Computed values

HfMnIrRh (space group F-43m, cubic), neutral manganese on the rhodium site, pure-element reservoirs, 32-atom supercell by SevenNet-0 (machine-learned potential) -> formation energy 0.95 eV
YPt4Ge (space group Pmma) by PBEsol -> density of states within about 0.4 eV of the Fermi level 0.353 states/eV per atom, shear modulus (Hill average) 57.10 GPa, Young's modulus (Hill average) 155.4 GPa, Poisson's ratio (Hill average) 0.361, longitudinal speed of sound in a polycrystal 4.133 km/s, transverse speed of sound in a polycrystal 1.930 km/s
TiNb14Al (space group P4/mmm), neutral Nb vacancy (site 4 of 5), 32-atom cell by HSEsol -> density of states within about 0.4 eV of the Fermi level 0.859 states/eV per atom
Ga7As6Sb (space group I-4m2, tetragonal), neutral vacant arsenic site (site 3 of 3), pure-element reservoirs, 28-atom supercell by r2SCAN+SOC (remark: doubtful: it includes the strain energy of another functional's geometry) -> formation energy 3.28 eV
LiH3O2 (space group C2/m, monoclinic), substitutional nitrogen on the oxygen site (3-fold site), 1 in every 16 substituted by rVV10 -> net spin moment of the cell 1 μB, largest spin moment on one atom 0.151 μB
Ca9TeSe2C9 (space group P-62m, hexagonal) by r2SCAN -> hole mass (harmonic mean over directions) 0.584 m_e, median energy of the optical transitions 5.421 eV, energy of mixing from Ca3SeC3 and Ca3TeC3 in the P-6m2 structure 2.510 meV/atom
AuAsTe(001) surface (space group P-1, triclinic), t_film = 12.1 Å by PBEsol -> mean distance to the nearest neighbour 2.585 Å, distance between the film's outermost nuclei 9.420 Å, shortest distance between two atoms 2.533 Å
CoRe2O8 (space group P-3m1), sheet, 2 layers by LDA -> magnetic moment 0.27 μB per atom
InSb3Se6 (space group P2_1/m, monoclinic) by N12 -> electron effective mass 0.23 electron masses
La4PtSeS2 (space group P2/m, monoclinic), substitutional phosphorus on the selenium site, 1 in every 4 substituted by mBEEF -> density of states within about 0.4 eV of the Fermi level 0.708 states/eV per atom
In2GaP2As (space group Cm), Pb substituting for In (next to 1 As and 3 P), 1 in 12 by PET-OMat-S+D3(BJ) (machine-learned potential) -> substitution energy 1.25 eV
Au5Zn4Al (space group P4/mmm, tetragonal) by r2SCAN+rVV10 (remark: doubtful) -> density of states within about 0.4 eV of the Fermi level 0.210 states/eV per atom
TaRuB (space group Pmma, orthorhombic), neutral vacant boron site (9-fold site), pure-element reservoirs, 36-atom supercell by MACE-MPA-0 (machine-learned potential) -> formation energy 2.19 eV
BiAlTe3(110) surface (space group P2_1/m, monoclinic), t_film = 11.1 Å by HSE06 -> computed smallest direct gap 1.774 eV
Al2SiO5 (space group Pnnm, orthorhombic), substitutional germanium on the silicon site, 1 in every 4 substituted by HSE06 -> computed widest gap near the Fermi level 6.497 eV, computed gap between filled and empty levels 6.497 eV; vs experiment: undoped Al2SiO5 (andalusite, Pnnm): band gap 9.2 eV (300 K, normal-incidence specular reflectance)
CrAu3 (space group I4/mmm, tetragonal), neutral nitrogen interstitial, Au-rich environment, 32 atoms per supercell by PBEsol (remark: doubtful) -> formation energy 1.96 eV